First-principles data

DFT-r2SCAN predicts that a Zn atom (bonded to 4 O; 2.88 Å from the defect) at interstitial H (charge -1; as a hydroxyl; nearest metals Zn at 2.4 Å, Zn at 2.5 Å, Zn at 2.7 Å, Zn at 2.8 Å and In at 2.8 Å) in amorphous In-Zn mixed oxide with a molar In-to-Zn ratio of 1:5 (remark: not checked against measurements; a learned potential made the glass; it may ionize in a larger cell; metals trap two of the electrons, and in HSE06 such forms are almost never as stable as charge +1; includes a lasting rearrangement of the glass; without the cell's charged background, about 0.2 eV higher per unit of positive charge; with the core hole its sign may differ) has a ΔEB(Zn 1s, initial state) with respect to the pristine-film Zn average of 0.18 eV and a Zn 1s binding energy shift without final-state effects, relative to the same atom in the absence of the defect of 0.05 eV.

DFT-r2SCAN gives a Zn atom (bonded to 5 O; 2.60 Å from the defect) at interstitial H (charge -1; as a hydroxyl; nearest metals Ga at 2.4 Å, Zn at 2.6 Å, Zn at 2.7 Å, Zn at 2.8 Å and Zn at 2.8 Å) in amorphous Ga-Zn mixed oxide with a molar Ga-to-Zn ratio of 1:5 (remark: not checked against measurements; a learned potential made the glass; metals trap two of the electrons, and in HSE06 such forms are almost never as stable as charge +1; includes a lasting rearrangement of the glass; without the cell's charged background, about 0.2 eV higher per unit of positive charge; with the core hole its sign may differ) a ΔEB(Zn 1s, initial state) with respect to the pristine-film Zn average of 0.02 eV and a Zn 1s binding energy shift without final-state effects, relative to the same atom in the absence of the defect of -0.15 eV.

DFT-r2SCAN gives a Zn atom (bonded to 4 O; 2.66 Å from the defect) at an O vacancy (charge 0; the missing O was bonded to 1 In and 2 Ga; nearest metals In at 1.5 Å, Ga at 1.6 Å, Ga at 2.4 Å, Zn at 2.7 Å and In at 3.4 Å) in a-InGaZnO (In:Ga:Zn = 3:1:1) (remark: not checked against measurements; a learned potential made the glass; with the core hole its sign may differ) a ΔEB(Zn 1s, initial state) with respect to the pristine-film Zn average of 0.06 eV and a Zn 1s binding energy shift without final-state effects, relative to the same atom in the absence of the defect of 0.21 eV.

DFT-r2SCAN gives a Zn atom (bonded to 4 O; 2.32 Å from the defect) at an O vacancy (charge +2; the missing O was bonded to 1 In, 1 Ga and 1 Zn; nearest metals Zn at 2.3 Å, In at 2.4 Å, Ga at 2.6 Å, In at 3.0 Å and In at 3.2 Å) in a-InGaZnO (In:Ga:Zn = 2:3:1) (remark: not checked against measurements; a learned potential made the glass; includes a lasting rearrangement of the glass; without the cell's charged background, about 0.2 eV higher per unit of positive charge; with the core hole its sign may differ) a ΔEB(Zn 1s, initial state) with respect to the pristine-film Zn average of 0.52 eV and a Zn 1s binding energy shift without final-state effects, relative to the same atom in the absence of the defect of 0.69 eV.

DFT-r2SCAN gives a Zn atom (bonded to 4 O; 3.67 Å from the defect) at an O vacancy holding one H (charge +1; as H on metal; the missing O was bonded to 2 In and 1 Ga; nearest metals Ga at 2.0 Å, In at 2.3 Å, In at 2.7 Å, Zn at 3.7 Å and Ga at 3.8 Å) in a-InGaZnO (In:Ga:Zn = 10:1:1) (remark: not checked against measurements; a learned potential made the glass; without the cell's charged background, about 0.2 eV higher per unit of positive charge; with the core hole its sign may differ) a ΔEB(Zn 1s, initial state) with respect to the pristine-film Zn average of 0.28 eV and a Zn 1s binding energy shift without final-state effects, relative to the same atom in the absence of the defect of -0.06 eV.

DFT-r2SCAN gives a Zn atom (bonded to 4 O; 3.58 Å from the defect) at an O vacancy holding one H (charge +1; as H on metal; the missing O was bonded to 3 Ga; nearest metals Ga at 1.8 Å, Ga at 1.9 Å, Ga at 2.9 Å, Ga at 3.5 Å and Zn at 3.5 Å) in amorphous Ga-Zn mixed oxide with a molar Ga-to-Zn ratio of 2:1 (remark: not checked against measurements; a learned potential made the glass; without the cell's charged background, about 0.2 eV higher per unit of positive charge; with the core hole its sign may differ) a ΔEB(Zn 1s, initial state) with respect to the pristine-film Zn average of 0.35 eV and a Zn 1s binding energy shift without final-state effects, relative to the same atom in the absence of the defect of -0.03 eV.

DFT-r2SCAN gives a Zn atom (with a share of the trapped electrons; neighbours O at 1.95 and 2.10 Å; nearest metal Zn at 2.48 Å; 1.43 Å from the defect) at an O vacancy (charge 0; the missing O was bonded to 1 Ga and 3 Zn; nearest metals Zn at 1.4 Å, Zn at 1.8 Å, Zn at 2.1 Å, Ga at 2.2 Å and Ga at 3.5 Å) in amorphous Ga-Zn mixed oxide with a molar Ga-to-Zn ratio of 1:1 (remark: not checked against measurements; a learned potential made the glass; with the core hole its sign may differ) a ΔEB(Zn 1s, initial state) with respect to the pristine-film Zn average of 0.99 eV and a Zn 1s binding energy shift without final-state effects, relative to the same atom in the absence of the defect of 0.83 eV.

DFT-r2SCAN gives a Zn atom (bonded to 5 O; 3.01 Å from the defect) at an O vacancy holding one H (charge -1; as H on metal; the missing O was bonded to 3 In and 2 Zn; nearest metals In at 1.8 Å, Zn at 2.1 Å, In at 2.3 Å, In at 2.8 Å and Zn at 2.9 Å) in amorphous In-Zn mixed oxide with a molar In-to-Zn ratio of 1:2 (remark: not checked against measurements; a learned potential made the glass; it may ionize in a larger cell; metals trap two of the electrons, and in HSE06 such forms are almost never as stable as charge +1; without the cell's charged background, about 0.2 eV higher per unit of positive charge; with the core hole its sign may differ) a ΔEB(Zn 1s, initial state) with respect to the pristine-film Zn average of -0.27 eV and a Zn 1s binding energy shift without final-state effects, relative to the same atom in the absence of the defect of 0.23 eV.